DFT (LDA) predicts that Hg4 S1 Se3 (space group P-1) (remark: doubtful: it includes the strain energy of another functional's geometry) has an E_f of -0.15 eV per atom.
DFT-r2SCAN predicts that Ti3MoSi4 (space group Pm) has a length of lattice vector a of 4.956 Å, a lattice parameter b of 3.652 Å, a cell length c of 6.414 Å, a density of 5.034 g/cm^3, a mean nearest-neighbour distance of 2.463 Å and a lattice parameter β (conventional cell) of 90.62 degrees.
DFT-r2SCAN gives Al2 Cu4 In1 S4 Sc1 Se4 (space group C2) (+2% equibiaxial strain in (100), other strain components zero) a calculated bandgap energy of 1.15 eV.
PBEsol+SOC predicts that Fe5 Mn3 (space group I4/mmm) has a magnetization M of 1.63 μB per atom.